Crystal & Symmetry & Case & Theory & Remark & Result \\
\hline
monoclinic Pt-Ag-Au compound PtAg$_{2}$Au$_{2}$ & Cm & lattice fixed to that of PtCd$_{2}$Ag$_{2}$ & r2SCAN & - & DOS near E$_{F}$ (about ±0.2 eV) 0.295 states/eV per atom \\
Ag4Bi & C2/m & - & PBEsol & - & DOS near E$_{F}$ (about ±0.2 eV) 0.263 states/eV per atom; G$_{VRH}$ 19.49 GPa; Young's modulus E in the Hill approximation 54.70 GPa; ν$_{H}$ 0.403; longitudinal sound velocity v$_{l}$ (polycrystalline) 3.281 km s⁻¹; transverse wave speed c$_{T}$ in a polycrystalline solid 1.322 km s⁻¹ \\
cubic In-Sn compound In$_{2}$Sn & Fm$\bar{3}$m & - & rSCAN & doubtful: it includes the strain energy of another functional's geometry & E$_{form}$ 0.06 eV atom⁻¹ \\
monoclinic C$_{2}$H$_{9}$N$_{11}$O$_{8}$ & C2/c & at a pressure of 1 GPa & HSE06+D3(BJ) & - & m$_{e}$* 4.77 m_e \\
Pd2CuGe & Pmmn & - & r2SCAN & - & V/N 13.9 Å³/atom \\
In4AlP3Sb2 & Imm2 & - & SG4 & doubtful: it includes the strain energy of another functional's geometry & E$_{form}$ -0.09 eV atom⁻¹ \\
Pd5Ag2Te & I4mm & +1.2% uniaxial strain along [001] & SevenNet-0 (machine-learned potential) & - & V/N 17.0 Å³/atom \\
monoclinic tungsten hafnium tantalum carbide (W$_{3}$Hf$_{2}$Ta$_{3}$C$_{8}$) & P2/m & - & MACE-MPA-0 (machine-learned potential) & - & compression modulus 362 GPa \\